| Formula | System | Theory | Remark | Result |
|---|---|---|---|---|
| (101)-oriented α-cristobalite SiO2 with 4.9 single surface silanol groups per square nanometer | etch step (*O)3Zr(OH) + HF(g) → (*O)3ZrF + H2O(g) (HF replacing OH; Zr in place of the reacting Si atom), simulation cell of 1.63 nm² | RPBE//r2SCAN+rVV10 | r2SCAN+rVV10 missed its lab check on barriers; a barrierless path may exist; a higher saddle may lie on the way; the saddle covers only a later part of the step; the saddle covers only part of the step | ΔE‡_rev (adsorbed products → TS) 0.13 eV |
| otherwise H-terminated Si(001)-(2×1) with nonrebonded SB steps | reaction CH3* + H* → CH4(g) (recombinative desorption) at two neighbouring atoms of a step's edge (Si-CH3 and Si-H), A = 4.73 nm² per surface cell | HSE06-D3(BJ)//r2SCAN+rVV10 | r2SCAN+rVV10 missed its lab check on barriers; a spin crossing wasn't calculated; a state with two lone dangling bonds may have a lower, spin-polarized form; its electronic state is in doubt | ΔE‡_rev (adsorbed products) 1.18 eV |
| hydrogen-passivated (2×1) reconstruction of the germanium (001) surface, outside the reaction site | reaction BH3(g) → BH2* + H* (dissociative adsorption) at the two atoms of one dimer (bare Ge and bare Ge), A = 2.56 nm² per surface cell | r2SCAN+rVV10 | this method missed its lab check on barriers; other bonds change too | reverse activation energy 0.28 eV |
| otherwise H-covered Si(110) | reaction Ge2H6(g) → GeH3* + GeH3* (dissociative adsorption; GeH3 goes to the Si atom and GeH3 to the Ge atom) at two bonded surface atoms (bare Si and bare Ge), 1.25 nm² cell | RPBE//r2SCAN+rVV10 | r2SCAN+rVV10 missed its lab check on barriers; other bonds change too; the product isn't quite the equation's | reverse activation energy 0.65 eV |
| a-SiO2/a-InGaZnO4 interface with a nearby oxygen vacancy | 0.1 Å into the amorphous SiO2 from interface 2, total charge +2, reaction: H in the O vacancy + H on a nearby anion → the vacancy + H2 | HISS | one path at one site in one model; the end was held apart, and is no minimum; a doubtful saddle; no saddle lies above both ends; not checked against measurements | reverse activation energy 0.00 eV |